{"compound": "Sb2SiZn", "space_group": "I-42d", "method": "r²SCAN+rVV10", "surface energy of the most stable facet and termination [J/m²]": 0.66}
{"compound": "GeOZr3", "space_group": "Cmcm", "method": "r2SCAN meta-GGA", "surface energy of the most stable facet and termination [J/m²]": 1.42, "Φ (lowest-energy face, lowest-energy termination) [eV]": 3.67}
{"compound": "B3C2Y2", "space_group": "Cmmm", "method": "DFT-LDA", "surface energy of the most stable facet and termination [J/m²]": 1.50}
{"compound": "AuRhTa6", "space_group": "Pm-3", "method": "r2SCAN meta-GGA", "surface energy of the most stable facet and termination [J/m²]": 2.02, "Φ (lowest-energy face, lowest-energy termination) [eV]": 4.78}
{"compound": "BiCuTe", "space_group": "C2/m", "method": "r²SCAN+rVV10", "surface energy of the most stable facet and termination [J/m²]": 0.19, "Φ (lowest-energy face, lowest-energy termination) [eV]": 3.87}
{"compound": "CoPSc2", "space_group": "Amm2", "method": "r2SCAN meta-GGA", "surface energy of the most stable facet and termination [J/m²]": 1.32}
{"compound": "CoPt3Si8", "space_group": "Pm-3m", "method": "r2SCAN meta-GGA", "surface energy of the most stable facet and termination [J/m²]": 0.95, "Φ (lowest-energy face, lowest-energy termination) [eV]": 4.69}
{"compound": "Fe2Co2Al", "space_group": "R-3m", "method": "r2SCAN meta-GGA", "surface energy of the most stable facet and termination [J/m²]": 2.31}
{"compound": "NaTe6Zr3", "space_group": "P-3m1", "method": "r²SCAN+rVV10", "surface energy of the most stable facet and termination [J/m²]": 0.18}
{"compound": "In3O2Sr7", "space_group": "Cmmm", "method": "r2SCAN meta-GGA", "surface energy of the most stable facet and termination [J/m²]": 0.48, "Φ (lowest-energy face, lowest-energy termination) [eV]": 2.48}
{"compound": "La5Te4Zn", "space_group": "I4/m", "method": "r²SCAN+rVV10", "surface energy of the most stable facet and termination [J/m²]": 0.64, "Φ (lowest-energy face, lowest-energy termination) [eV]": 3.04}
{"compound": "Ga5Mg2", "space_group": "I4/mmm", "method": "r2SCAN meta-GGA", "surface energy of the most stable facet and termination [J/m²]": 0.76, "Φ (lowest-energy face, lowest-energy termination) [eV]": 4.28}
{"compound": "SbSc2Te", "space_group": "P6_3/mmc", "method": "r²SCAN+rVV10", "surface energy of the most stable facet and termination [J/m²]": 0.88, "Φ (lowest-energy face, lowest-energy termination) [eV]": 3.93}
{"compound": "GaRhSc2", "space_group": "P4/mmm", "method": "r2SCAN meta-GGA", "surface energy of the most stable facet and termination [J/m²]": 1.36, "Φ (lowest-energy face, lowest-energy termination) [eV]": 3.79}
{"compound": "As4Sc8Se3", "space_group": "C2/m", "method": "r2SCAN meta-GGA", "surface energy of the most stable facet and termination [J/m²]": 0.51, "Φ (lowest-energy face, lowest-energy termination) [eV]": 3.28}
{"compound": "BaSi", "space_group": "Cmcm", "method": "r²SCAN+rVV10", "surface energy of the most stable facet and termination [J/m²]": 0.40, "Φ (lowest-energy face, lowest-energy termination) [eV]": 1.77}
{"compound": "Fe3ScSi2", "space_group": "P6/mmm", "method": "r2SCAN meta-GGA", "surface energy of the most stable facet and termination [J/m²]": 1.92, "Φ (lowest-energy face, lowest-energy termination) [eV]": 3.48}
{"compound": "Y6FeSb2", "space_group": "P-62m", "method": "r²SCAN+rVV10", "surface energy of the most stable facet and termination [J/m²]": 1.05, "Φ (lowest-energy face, lowest-energy termination) [eV]": 3.13}
{"compound": "AlPtU", "space_group": "P-62m", "method": "r2SCAN meta-GGA", "surface energy of the most stable facet and termination [J/m²]": 1.52}
{"compound": "Hf2MgN3", "space_group": "Pnma", "method": "r2SCAN meta-GGA", "surface energy of the most stable facet and termination [J/m²]": 1.54, "Φ (lowest-energy face, lowest-energy termination) [eV]": 2.05}
{"compound": "La2Ir2Sn", "space_group": "P4/mbm", "method": "r²SCAN+rVV10", "surface energy of the most stable facet and termination [J/m²]": 0.73, "Φ (lowest-energy face, lowest-energy termination) [eV]": 2.47}
{"compound": "La3Ni2Sn3", "space_group": "Cmcm", "method": "DFT (PBEsol)", "surface energy of the most stable facet and termination [J/m²]": 0.73}
{"compound": "GdMgTl2", "space_group": "P4/mmm", "method": "r2SCAN meta-GGA", "surface energy of the most stable facet and termination [J/m²]": 0.51, "Φ (lowest-energy face, lowest-energy termination) [eV]": 3.73}
{"compound": "CuNb3O8", "space_group": "P2_1/c", "method": "r2SCAN meta-GGA", "surface energy of the most stable facet and termination [J/m²]": 0.59}